DFT (r2SCAN) predicts that PbZnSeTe (space group R3m) has a mass density of 5.943 g/cm³, an average nearest-neighbor distance of 2.707 angstrom, a lattice parameter a of 4.344 angstrom, a lattice constant c of 49.16 angstrom and a mean Pb-site bond distance (CN = 4) of 2.997 angstrom.